DFT results

With DFT-HSE06, we obtain for the boron-yttrium pair (B_Al–Y_Al) in wurtzite AlN (charge -1, spin 1/2, about Cs symmetry, nucleus: Al with 4 N at 1.85 to 1.90 Å, 4.6 Å from the atom with the most spin) (remark: rough, as it's sensitive to the k-mesh; the isotropic part lacks core polarization) a ²⁷Al Fermi contact coupling A_iso of 12.2 MHz and a ²⁷Al dipolar hyperfine coupling b (A_∥ = a_iso + 2b) of 0.84 MHz.
Calculations on the magnesium-copper pair (Mg_Al–Cu_i) in alpha-Al2O3 (charge +1, spin 1/2, about C1 symmetry, nucleus: Al with 6 O at 1.82 to 1.98 Å and 1 Cu at 2.26 Å, 2.26 Å from the atom with the most spin) with r2SCAN on HSE06 geometries (remark: the isotropic part lacks core polarization) yield a ²⁷Al Fermi contact coupling A_iso of -5.30 MHz and a ²⁷Al dipolar hyperfine coupling b (A_∥ = a_iso + 2b) of 0.83 MHz.